First-principles data

[r2SCAN+U] BaLaCoNbO6 [P1]: bulk modulus = 148 GPa
[r²SCAN] Mg3Pd2Ga7 [R-3m]: electrons per atom (filled shells, Pd 4d) = 9.4, band centre from the Fermi level (filled shells, Pd 4d) = -3.61 eV, electrons per atom (filled shells, Ga 4s) = 1.1, band centre from the Fermi level (filled shells, Ga 4s) = -6.66 eV, electrons per atom (filled shells, Ga 4p) = 2.5, band centre from the Fermi level (filled shells, Ga 4p) = -4.05 eV
[r²SCAN] Ti2Pt2In [P4/mbm]: electrons per atom (filled shells, Ti 3d) = 2.8, band centre from the Fermi level (filled shells, Ti 3d) = -2.52 eV, electrons per atom (filled shells, Pt 5d) = 8.9, band centre from the Fermi level (filled shells, Pt 5d) = -4.24 eV, electrons per atom (filled shells, In 5s) = 1.2, band centre from the Fermi level (filled shells, In 5s) = -6.41 eV
[r²SCAN] calcium uranium zirconium nitride Ca3UZr2N6 [C2/m]: plasma frequency = 2.52 eV, rms Fermi velocity = 3.62 ×10⁵ m/s, resistivity times mean free path = 29.2 ×10⁻¹⁶ Ω m², lowest plasma frequency = 2.13 eV, highest plasma frequency = 3.08 eV, resistivity times mean free path along best axis = 21.7 ×10⁻¹⁶ Ω m²